Computed values

[PET-MAD (a learned potential)] C hopping along Si³⁺-Si³⁺-O at a Si(001)/SiO2 interface, model B (entry 1: Si-Si 2.26 Å, Si-O-Si 123°) at -3.0% strain: hop reaction energy (EFS − EIS) = 1.93 eV, migration barrier = 2.05 eV
[HSE06 (VASP, on relaxed structures, test path: True)] Si hopping along O-Si⁴⁺-O in amorphous SiO2, model B (around 107: Si-O-Si 143° and 138°) at +8.0% strain: hop reaction energy (EFS − EIS) = -2.88 eV, migration barrier = 0 eV